At the HSE06 on r2SCAN geometries level, an O atom (bonded to 2 Ga and 1 Zn at 1.81 to 1.97 Å) in amorphous Ga-Zn oxide (Ga:Zn = 1:1) (defect-free, quenched sample 5) (remark: such values missed their lab check; a learned potential made the glass) shows a quadrupole coupling C_Q of ¹⁷O of 4.12 MHz.
At the HSE06 on r2SCAN geometries level, an O atom (bonded to 3 Ga; 2.98 Å from the defect) at interstitial H (charge -1; as a hydroxyl; nearest metals Ga at 2.2 Å, Ga at 2.4 Å, In at 2.7 Å, In at 3.0 Å and Ga at 3.2 Å) in amorphous ternary oxide containing indium and gallium in a mole ratio of 1 to 5 (remark: such values missed their lab check; a learned potential made the glass; metals trap two of the electrons, and in HSE06 such forms are almost never as stable as charge +1; includes a lasting rearrangement of the glass; the sign means little, as η is near 1) shows a quadrupole coupling C_Q of ¹⁷O of -5.18 MHz.